Calculated properties

r²SCAN with spin–orbit coupling gives mobile electrons in Ba3Ga2Sb4 (barium gallium antimonide) [C2/m] (remark: The undoped crystal's own electrons and holes change the coefficient by 10 μV/K or more up to 10²⁰ per cm³ at 300 K, up to 10²⁰ at 600 K and up to 10²¹ at 900 K, and the second set's often at heavier doping and lower temperature too. Those values, of which some even have their sign reversed, hang on the overlap, and on giving electrons and holes the same relaxation time. r2SCAN can close a real gap. HSE06 gives these bands no gap) a thermopower at 600 K for a doping level of 1e+19 cm⁻³ of -1 μV/K.
HSE06 with spin–orbit coupling predicts that holes in Ag2CdSnS4 [Pm] has a thermopower at 600 K for a doping level of 1e+18 cm⁻³ of 190 μV/K, a thermopower at 600 K for a doping level of 1e+19 cm⁻³ of 401 μV/K, a thermopower at 600 K for a doping level of 1e+20 cm⁻³ of 223 μV/K and a thermopower at 600 K for a doping level of 1e+21 cm⁻³ of 93 μV/K.
HSE06 with spin–orbit coupling predicts that hole carriers in Bi2Ge3Te6 [R-3m] has a thermopower at 600 K for a doping level of 1e+18 cm⁻³ of 184 μV/K and a thermopower at 600 K for a doping level of 1e+21 cm⁻³ of 79 μV/K.
HSE06 with spin–orbit coupling gives hole carriers in BZT (barium zinc tantalate) a thermopower at 600 K for a doping level of 1e+18 cm⁻³ of 829 μV/K, a thermopower at 600 K for a doping level of 1e+19 cm⁻³ of 631 μV/K, a thermopower at 600 K for a doping level of 1e+20 cm⁻³ of 433 μV/K and a thermopower at 600 K for a doping level of 1e+21 cm⁻³ of 237 μV/K.